First-principles data

K2TlBi [Pbcm]; HSE; calculated E_g: 0.00 eV
trigonal CdSr2I6 [P-31m, no. 162]; HSE; calculated E_g: 3.41 eV
monoclinic AuYCaTe3 [P2_1/m, no. 11]; r2SCAN+rVV10; calculated E_g: 0.43 eV
tetragonal ReMg4N5 [I4, no. 79]; r²SCAN; calculated E_g: 1.51 eV
orthorhombic ScMgYSe4 [Imma, no. 74]; HSE; calculated E_g: 2.07 eV
triclinic C5H16CdCl2O9P2 [P-1, no. 2]; r2SCAN+rVV10; calculated E_g: 4.99 eV
cubic MnRb2I6 [Fm-3m, no. 225]; HSE; calculated E_g: 0.00 eV
hexagonal CaKBO3 [P6_3/mmc, no. 194]; HSE; calculated E_g: 5.20 eV